Calculated properties

At the optB88-vdW level, rhombohedral lithium aluminum telluride (LiAlTe₂) (R-3m, rhombohedral) shows an enthalpy of formation of -0.67 eV atom⁻¹.